DFT results

At the r²SCAN level, AgCrSe₂ (silver chromium diselenide) (space group #164) shows a main component V_zz of the EFG tensor at Se of -0.34 ×10²¹ V/m² and a Se quadrupolar asymmetry parameter η_Q of 0.00.
According to r2SCAN+rVV10, Na₃Np₂PaTe₆ (space group #12) has a density of states at the Fermi level of 0.45 per eV per atom.